Calculated properties

Crystal & Space group & System & Functional & Remark & Absorption onset (α = 1 μm⁻¹) [eV] \\
\hline
orthorhombic KSr$_{3}$SnSb & Pmc2$_{1}$, no. 26 & gap: G0W0, wavelength: 1064, thickness: 500 & r2SCAN+rVV10 with independent particles and G0W0's gap, where absorption reaches 1 per μm & - & 0.73 \\
tetragonal Ba$_{2}$Zn$_{3}$As$_{2}$O$_{2}$ & I4/mmm, no. 139 & - & r2SCAN with independent particles and r2SCAN's gap, where absorption reaches 1 per μm & by direct transitions alone, 0.41 eV above the indirect gap & 1.06 \\
SrAlSiH & P3m1 & - & r2SCAN+rVV10 with independent particles and r2SCAN+rVV10's gap, where absorption reaches 1 per μm & by direct transitions alone, 0.63 eV above the indirect gap & 1.49 \\
orthorhombic CsGeBr$_{2}$Cl & Cmcm, no. 63 & gap: G0W0, wavelength: 589, thickness: 500 & r2SCAN+rVV10 with independent particles and G0W0's gap, where absorption reaches 1 per μm & by direct transitions alone, 0.21 eV above the indirect gap & 4.14 \\